Compound & Symmetry & System & Functional & Remark & Result \\
\hline
cubic copper nitride & - & V$_{\mathrm{N}}$, in equilibrium with the phases into which the crystal would decompose & r²SCAN with HSE06 band edges & - & E$_{form}$ at the VBM (q = +1) 0.27 eV; E$_{form}$ at the VBM (q = 0) 1.12 eV \\
baddeleyite (zirconia) & - & (V$_{\mathrm{Zr}}$ + Nb$_{\mathrm{Zr}}$) complex & PBE0 & the host may rearrange around Nb_Zr–v_Zr(0); the host may rearrange around v_Zr(-1); v_Zr can rearrange into a lower defect & E$_b$ (positive if bound) for (Nb$_{\mathrm{Zr}}$-V$_{\mathrm{Zr}}$)[0] from Nb$_{\mathrm{Zr}}$[+] + V$_{\mathrm{Zr}}$[-] 0.57 eV \\
CdSO₄·H₂O & P2₁/c & Cdᵢ defect & r²SCAN with HSE06 band edges & - & (2+/0) defect level above the top of the valence band 4.04 eV; (2+/0) defect level below the bottom of the conduction band 1.58 eV; (0/-) defect level above the top of the valence band 4.67 eV; (0/-) defect level below the bottom of the conduction band 0.96 eV; (-/2-) defect level above the top of the valence band 4.90 eV; (-/2-) defect level below the bottom of the conduction band 0.72 eV \\
TiNb3O6 & R-3 & O vacancy, site 18f at 0.03 0.21 0.67, in the growth that favours it most & r²SCAN with HSE06 band edges & - & E$_{form}$ at the VBM (q = +1) 1.04 eV; E$_{form}$ at the VBM (q = 0) 1.35 eV; E$_{form}$ at the VBM (q = -2) 4.22 eV \\
AgCsI$_2$Br$_6$ & P1 & - & r²SCAN+rVV10 & - & ΔE$_f$ -0.51 eV per atom \\
BaHf(PO4)2 & C2/m & (11-2) surface, ending in O over O, O and PO & r2SCAN & - & position of filled surface states above the valence band edge 0.69 eV; mean in-plane tensile surface stress 0.8 N/m \\
VNbO$_4$(010) slab & C2/m & VNbO4 termination above VNbO4, from the bulk band edges & HSE06 & - & VBM depth below vacuum 5.96 eV \\
ordered Hf$_{0.75}$Zr$_{0.25}$O$_2$ & P$\bar{1}$ & H$_{\mathrm{i}}$, in the growth that favours it most & r²SCAN with HSE06 band edges & - & E$_{form}$ at the VBM (q = +1) -1.76 eV; E$_{form}$ at the VBM (q = -1) 5.94 eV \\
Sc$_3$YO$_6$ & P2$_1$/m & V$_{\mathrm{O}}$, site 2e at 0.47 0.25 0.1, in the growth that favours it most & r²SCAN with HSE06 band edges & further charges may be stable & E$_{form}$ at the VBM (q = +2) -7.01 eV; E$_{form}$ at the VBM (q = +1) -3.71 eV; E$_{form}$ at the VBM (q = 0) 0.20 eV \\
Pd$_2$SrP$_4$ & Fddd & V$_{\mathrm{Sr}}$[0], Sr-rich & r2SCAN & - & E$_f$ (unrelaxed) 3.92 eV; net magnetic moment change Δμ 0.0 μ_B \\
GeO2 & - & F migration by the vacancy mechanism, α-quartz, on O's site, paired with a vacancy of O, charge +3 & r2SCAN & The guest and the vacancy have formal charges of one sign, so they may repel, and be kept together only by the definition; In r2SCAN a form with the empty site further from the guest, or the host further rearranged, lies up to 0.2 eV below the lowest compact form; this method missed its lab check & migration energy along the [0 0 1] direction 2.31 eV \\
delta-TiU$_2$(0001) slab & - & half a plane of Ti termination above 2 U & r2SCAN & - & work function 3.40 eV \\
praseodymium oxytelluride & I4/mmm & Pr$_{\mathrm{i}}$ & r²SCAN with HSE06 band edges & - & ZPL energy for hole capture by the +2 charge state 1.20 eV; Franck–Condon shift for hole capture at charge +2 0.61 eV; avg. phonon energy (h⁺ capture at q = +2) 39 meV; lower-bound estimate of the Huang–Rhys parameter S for hole trapping in charge state +2 15.5; crossing-point barrier for nonradiative multiphonon hole capture by the center in charge state +2 0.14 eV; luminescence band maximum for radiative capture of a hole by the defect with charge +2 0.59 eV \\
Zr2WSi2 & P4/mbm & (110) surface, ending in Zr2Si2 over Si and, on the other side, ending in Si over Zr & r2SCAN & - & average surface energy of the two slab faces 2.52 J/m2; mean direction-averaged surface stress (tensile positive) 2.2 N/m \\
rutile titanium dioxide & - & nickel hopping between interstitial positions, +2 charge state, unpaired electrons: 2 & r2SCAN & By the program's test, r2SCAN's top is a crossing of two electronic states, and not a smooth saddle & migration energy along [0 0 1] 0.95 eV; three-dimensional diffusion barrier (upper limit) 1.76 eV \\
BiCaO$_3$ & P2$_1$/c & - & r2SCAN & - & shortest Bi–O distance 2.10 angstrom; shortest Ca–O distance 2.33 angstrom \\